Calculated properties

Task: estimate the r2SCAN result for rhombohedral Mn-Fe-Co compound MnFe3Co4 (space group R-3m).
Answer: formation energy from the elements 0.1 eV/atom